LDA gives scheelite-type GdLiF4 an elastic stiffness c33 of 173 GPa, an elastic stiffness c44 of 38.8 GPa and an elastic stiffness c66 of 23.4 GPa.